DFT results

transition-state theory on RPBE with r²SCAN+rVV10's prefactor run on adsorbed Ru monomer on compressively strained Cu(100) (3%, biaxial) (remark: not checked against measurements; the prefactor is assumed, and may be tenfold off) finished: rate constant kex(25 °C) per path for exchange with a surface atom = 6.8 s⁻¹, rate constant kex(100 °C) per path for exchange with a surface atom = 1600 s⁻¹, rate constant kex(250 °C) per path for exchange with a surface atom = 760000 s⁻¹, rate constant kex(400 °C) per path for exchange with a surface atom = 2.4e+07 s⁻¹
r²SCAN+rVV10//rev-vdW-DF2 run on the reaction AlCpCl2* → AlCl2* + (Cp)* on Al/Sc-terminated Al3Sc(111) (remark: the same calculation in rev-vdW-DF2 missed its lab check; the surface itself rearranges; no saddle, as the path falls straight to the products) finished: ΔE_max of the proposed path vs. adsorbed reactant = 0.04 eV, top of the proposed energy profile, with the gas-phase reactant as the zero of energy = -1.82 eV
ωB97M-V//ωB97X-D3(BJ) run on gaseous ZnMe(nBu), name: butyl(methyl)zinc finished: cation energy change on optimisation from the neutral molecule's geometry = -0.56 eV
r²SCAN+rVV10 run on amorphous TiO2 film surface with an areal OH density of 4.1/nm², reaction O-H* + TiCl4 → O-TiCl3* + HCl at a full inhibitor layer of butanethiol (bound by BuSH + OH* → C4H9S* + H2O; 2.7 per nm²), less one molecule per cell,, 1.46 nm² cell (remark: not checked against measurements; one patch of a glass that a learned potential made) finished: ΔE, separated reactants → adsorbed products = -0.62 eV, ΔE, separated reactants → separated products = -0.45 eV
DFT-r2SCAN run on tungsten (W) [Im-3m, cubic], in hydrostatic tension (remark: past the first instability in r2SCAN) finished: stiffness of the softest long-wavelength acoustic mode at 12% mean linear strain = 33.1 GPa
DFT-r2SCAN run on N-doped amorphous In-Zn-O (one N_O, In:Zn = 1:3), at an O site originally bonded to Zn at 1.92 Å, Zn at 2.15 Å, In at 2.17 Å, In at 2.43 Å, Fermi level at the conduction band minimum, against ½N2 and ½O2 (remark: a learned potential made the glass; not checked against measurements, and a related check on crystals missed; one site in one model; includes a lasting rearrangement of the glass) finished: energy required to form the defect in charge state -1 = 4.04 eV
HSE06 ΔSCF on r²SCAN geometries run on bixbyite indium(III) oxide, In-site Ta, charge +2, on the In site with 6 O at 2.13 to 2.23 Å, atom: O with 1 Ta at 1.97 Å and 3 In at 2.25 to 2.37 Å, 2.0 Å from the defect (remark: such values missed their lab check) finished: binding-energy shift of the O 1s photoemission peak from its position in the defect-free material = 1.29 eV
PBEsol ΔSCF on r²SCAN+rVV10 geometries run on am-HfO2 with a surface OH concentration of 6.7 per nm², F atom (bonded to B; accepting an H bond from O; one of 2 alike) of intact adsorbed BF3, coverage 0.84 per nm² (remark: not checked against measurements; one small patch, and a learned potential made the glass; a bond of the surface opens) finished: F 1s CLS vs. B-bonded F in gas-phase BF3 = -3.97 eV
CCSD(T)//ωB97X-D3(BJ) run on gas-phase ion-pair dissociation e⁻ + CF2ICF2I → CF2ICFI⁺ + F⁻ + e⁻, parent molecule: tetrafluoro-1,2-diiodoethane (remark: not checked against measurements) finished: Eth (thermochemical, 0 K) = 9.56 eV
optB88-vdW//rev-vdW-DF2 run on reaction TiCpCl3(g) + 7/2 SiH4(g) → TiSi2(s) + 3/2 SiCl2(g) + 5/2 C2H4(g) + 9/2 H2(g) (remark: this method missed its lab check, putting depositions too far uphill) finished: reaction energy without zero-point or thermal corrections = 2.82 eV, reaction free energy ΔG(T = 200 °C, pi = 1 bar for each gas) = 0.32 eV, reaction free energy ΔG(T = 300 °C, pi = 1 bar for each gas) = -0.20 eV, reaction free energy ΔG(T = 400 °C, pi = 1 bar for each gas) = -0.74 eV
harmonic transition-state theory on RPBE//rev-vdW-DF2 run on reaction SiCl* → Cl* + Si* on Si-terminated hexagonal MoSi2(10-11) finished: log10 k_fwd (s⁻¹) at 200 °C = 4.1, log10 k_fwd (s⁻¹) at 300 °C = 5.6, log10 k_fwd (s⁻¹) at 400 °C = 6.6, log10(k_rev/s⁻¹) at 300 °C, per site at unit coverages = 6.1
DFT-r2SCAN run on SiGe (F-43m) at a substitutional B doping level of 3.7×10²⁰ cm⁻³ (Ge-site dopant fraction x = 1.56%), ordered alloy, periodic array of neutral dopants, at the undoped r2SCAN lattice, no spin-orbit coupling (remark: the same calculation in HSE06 missed its lab check) finished: calculated doping-induced band gap change between the host-like band edges = -0.009 eV